First-principles data

PBE predicts that RhTiAs in Pnma has a formation energy of -0.9 eV per atom.